{"compound": "ZrAu4", "space_group": "I4/m, no. 87", "method": "r2SCAN+rVV10", "DOS within ~0.2 eV of E_F [states/eV per atom]": 0.353}